Calculated properties

Calculations on Te-doped anatase TiO2 (1 Te replacing Ti per 16 f.u.) (cell relaxed at zero pressure) with PBEsol (remark: the same calculation in r2SCAN+rVV10 missed its lab check; these methods wrongly put other TiO2 phases below rutile) yield a total-energy difference (this phase minus rutile) of -35.5 meV per formula unit.